crystal, space group, theory, result
Pt2GaSn, P63/mmc, r²SCAN, formation enthalpy -0.52 eV atom⁻¹
GeSc3Se2, Immm, r2SCAN+rVV10, mean atomic volume 20.4 Å³ per atom